First-principles data

We ran r2SCAN+rVV10 with PBEsol's Born charges and ε∞ on SrTiO3 perovskite ((111) layer, 0% equibiaxial strain, R3c monodomain, pc axes a ≤ b ≤ c, constant-strain conditions at 0 K) (remark: this method missed its lab check; functionals disagree over twofold along one direction; functionals disagree on whether it's polar; the cell is polar, so this may be a frozen ferroelectric's response; its symmetry isn't settled; omits the quantum motion that keeps real SrTiO3 non-polar) and found that its lower bound on the highest principal static permittivity is 460.